Computed values

Q: What does RPBE//r²SCAN+rVV10 give for the reaction Si-H* + SiHCl3 → Si-Cl* + SiH2Cl2 (ligand's swap with surface hydrogen) on 2×1-reconstructed Si(100) surface with each dimer atom capped by a single hydrogen atom (1.18 nm² cell) (remark: not checked against measurements)?
A: The intrinsic activation energy (adsorbed state to transition state) is 1.78 eV, the energy of the activated complex with the isolated reactants taken as zero is 2.03 eV, the reverse activation energy relative to the adsorbed products is 1.77 eV and the overall kinetic barrier (largest E_later − E_earlier over all pairs of states, counting desorption) is 2.03 eV.

Task: estimate the r²SCAN+rVV10 result for the ligand transfer F* + Al(CH3)3 → CH3* + AlF(CH3)2, which hands CH3 to a top Si atom (originally bonded to 3 O and 1 F) on amorphous SiO2 with 4.1 F per nm² (1.45 nm² cell) (remark: this method missed its lab check on barriers; one patch of a glass that a learned potential made).
Answer: barrier height measured from the adsorbed state 0.83 eV, relative energy of the transition state, with the separated reactants as zero 0.20 eV, reverse activation energy from the adsorbed products 1.59 eV and overall barrier height with desorption, max(Ej − Ei) for state j after state i 0.83 eV

Q: What does RPBE//r²SCAN+rVV10 give for the reaction Cl* + H* → HCl(g) (recombinative desorption) at two neighbouring rebonded atoms at a step's foot (Ge-Cl and Ge-H) on otherwise Cl-covered Si(001)-2×1 with rebonded SB steps (4.73 nm² cell) (remark: r2SCAN+rVV10 missed its lab check on barriers; a state with two lone dangling bonds may have a lower, spin-polarized form; the saddle may be that of another motion)?
A: The activation energy Ea is 1.61 eV, the reverse activation energy from the adsorbed products is 0.04 eV and the overall kinetic barrier for reaction and desorption (largest cumulative climb between any state and a later one) is 1.79 eV.